DFT results

Within DFT-LDA, polar orthorhombic (Pca21) HfO2 with Sr on 6.25% of the cation sites and Nb on 12.5% of the cation sites (zero external stress, one Hf26Nb4Sr2O64 SQS supercell, one domain, index 1 for the long axis and 3 for the polar axis, pointing along P relative to fluorite) (remark: not checked against measurements) is found to have an elastic modulus C11 of 372 GPa, an elastic modulus C22 of 385 GPa, an elastic modulus C33 of 392 GPa, an elastic modulus C23 of 138 GPa, an elastic modulus C13 of 127 GPa and an elastic modulus C12 of 152 GPa. Within r²SCAN, polar Pca2₁ Hf0.5Zr0.5O2 containing K on 6.25% of cation sites together with compensating O-site vacancies on 4.69% of O sites (zero external stress, one Hf15Zr15K2O61 SQS supercell, one domain, index 1 for the long axis and 3 for the polar axis, pointing along P relative to fluorite) (remark: not checked against measurements; a more distorted form of the stress-free polar phase is lower) is found to have an elastic modulus C11 of 335 GPa, an elastic modulus C22 of 325 GPa, an elastic modulus C33 of 334 GPa, an elastic modulus C23 of 113 GPa, an elastic modulus C13 of 104 GPa and an elastic modulus C12 of 127 GPa. Within r2SCAN+rVV10, polar Pca2₁ HfO2 containing Mg on 6.25% of cation sites together with compensating O-site vacancies on 3.12% of O sites (one Hf30Mg2O62 quasi-random supercell as a single-domain (001) film, equibiaxial strain of -2%, Voigt axes set with 1 on the long axis and 3 on the polarization vector counted from the fluorite structure) (remark: not checked against measurements) is found to have an elastic modulus C11 of 406 GPa, an elastic modulus C22 of 411 GPa, an elastic modulus C33 of 435 GPa, an elastic modulus C23 of 156 GPa, an elastic modulus C13 of 126 GPa and an elastic modulus C12 of 195 GPa. Within GGA-PBEsol, wurtzite ZnS with Cd on 16.7% of the cation sites (stress-free, one quasi-random Zn40Cd8S48 cell, single domain) (remark: not checked against measurements) is found to have an elastic modulus C11 of 117 GPa, an elastic modulus C12 of 58 GPa, an elastic modulus C13 of 47 GPa, an elastic modulus C33 of 137 GPa and an elastic modulus C44 of 26 GPa. polar Pca2₁ ZrO2 containing Eu on 6.25% of cation sites together with compensating O-site vacancies on 1.56% of O sites (zero external stress, one Zr30Eu2O63 SQS supercell, one domain, index 1 for the long axis and 3 for the polar axis, pointing along P relative to fluorite) was studied in r²SCAN (remark: not checked against measurements), where its elastic modulus C11 equals 335 GPa, its elastic modulus C22 equals 376 GPa, its elastic modulus C33 equals 382 GPa, its elastic modulus C23 equals 132 GPa, its elastic modulus C13 equals 109 GPa and its elastic modulus C12 equals 136 GPa. polar o-Hf0.5Zr0.5O2 co-doped with cation-site Ta (12.5%) and anion-site N (6.25%) (zero external stress, one Hf14Zr14Ta4O60N4 SQS supercell, one domain, index 1 for the long axis and 3 for the polar axis, pointing along P relative to fluorite) was studied in HSE (remark: not checked against measurements), where its elastic modulus C11 equals 368 GPa, its elastic modulus C22 equals 423 GPa, its elastic modulus C33 equals 421 GPa, its elastic modulus C23 equals 138 GPa, its elastic modulus C13 equals 104 GPa and its elastic modulus C12 equals 136 GPa. Within r2SCAN+rVV10, polar Pca2₁ Hf0.75Zr0.25O2 containing Ca on 3.12% of cation sites together with compensating O-site vacancies on 1.56% of O sites (zero external stress, one Hf23Zr8CaO63 SQS supercell, one domain, index 1 for the long axis and 3 for the polar axis, pointing along P relative to fluorite) (remark: not checked against measurements) is found to have an elastic modulus C11 of 387 GPa, an elastic modulus C22 of 394 GPa, an elastic modulus C33 of 389 GPa, an elastic modulus C23 of 129 GPa, an elastic modulus C13 of 119 GPa and an elastic modulus C12 of 153 GPa. Within HSE, polar Pca2₁ HfO2 containing Pr on 18.8% of cation sites together with compensating O-site vacancies on 4.69% of O sites (zero external stress, one Hf26Pr6O61 SQS supercell, one domain, index 1 for the long axis and 3 for the polar axis, pointing along P relative to fluorite) (remark: not checked against measurements; the polar phase is strongly distorted) is found to have an elastic modulus C11 of 330 GPa, an elastic modulus C22 of 360 GPa, an elastic modulus C33 of 360 GPa, an elastic modulus C23 of 129 GPa, an elastic modulus C13 of 107 GPa and an elastic modulus C12 of 123 GPa. polar orthorhombic (Pca21) ZrO2 with Sr on 6.25% of the cation sites and Ta on 12.5% of the cation sites (zero external stress, one Zr26Ta4Sr2O64 SQS supercell, one domain, index 1 for the long axis and 3 for the polar axis, pointing along P relative to fluorite) was studied in GGA-PBEsol (remark: not checked against measurements), where its elastic modulus C11 equals 311 GPa, its elastic modulus C22 equals 352 GPa, its elastic modulus C33 equals 361 GPa, its elastic modulus C23 equals 127 GPa, its elastic modulus C13 equals 106 GPa and its elastic modulus C12 equals 127 GPa. Within GGA-PBEsol, polar orthorhombic (Pca21) ZrO2 with Si on 3.12% of the cation sites and Ti on 3.12% of the cation sites (zero external stress, one Zr30SiTiO64 SQS supercell, one domain, index 1 for the long axis and 3 for the polar axis, pointing along P relative to fluorite) (remark: not checked against measurements; the polar phase is strongly distorted) is found to have an elastic modulus C11 of 287 GPa, an elastic modulus C22 of 380 GPa, an elastic modulus C33 of 384 GPa, an elastic modulus C23 of 135 GPa, an elastic modulus C13 of 109 GPa and an elastic modulus C12 of 119 GPa. Within HSE, polar Pca2₁ ZrO2 containing Ho on 18.8% of cation sites together with compensating O-site vacancies on 4.69% of O sites (zero external stress, one Zr26Ho6O61 SQS supercell, one domain, index 1 for the long axis and 3 for the polar axis, pointing along P relative to fluorite) (remark: not checked against measurements; the polar phase is strongly distorted; a more distorted form of the stress-free polar phase is lower) is found to have an elastic modulus C11 of 298 GPa, an elastic modulus C22 of 377 GPa, an elastic modulus C33 of 381 GPa, an elastic modulus C23 of 126 GPa, an elastic modulus C13 of 92 GPa and an elastic modulus C12 of 117 GPa. Within DFT-LDA, polar orthorhombic (Pca21) HfO2 with Mg on 6.25% of the cation sites and W on 6.25% of the cation sites (stress-free, one quasi-random Hf28Mg2W2O64 cell, single domain, axis 1 the long one and 3 along the polarization as counted from fluorite) (remark: not checked against measurements) is found to have an elastic modulus C11 of 393 GPa, an elastic modulus C22 of 397 GPa, an elastic modulus C33 of 386 GPa, an elastic modulus C23 of 132 GPa, an elastic modulus C13 of 120 GPa and an elastic modulus C12 of 156 GPa.